Calculations on MgAl2GeN4 (Pmn21) (temperature: 300) with DFT-r2SCAN yield a lattice contribution to the thermal conductivity at 300 K, maximized over direction (Boltzmann equation, r2SCAN functional) of 91.69 W m-1 K-1, a mean κ_lat at 300 K with no phonon–isotope scattering (r2SCAN phonon BTE) of 97.17 W m-1 K-1, a four-phonon scattering rate of heat-carrying phonons normalized to their total rate at 300 K (Boltzmann equation, r2SCAN functional) of 1.6 %, a MFP below which phonons contribute 50% of κ_lat at 300 K (r²SCAN, BTE) of 357.4 nm, a κph,a (300 K, r2SCAN BTE) of 91.69 W m-1 K-1 and a BTE-calculated b-direction phonon thermal conductivity κph at 300 K in r2SCAN of 83.56 W m-1 K-1.
With r2SCAN+rVV10, we obtain for KNa2VO4 (I-42m) a ΔHf of -2.39 eV/atom.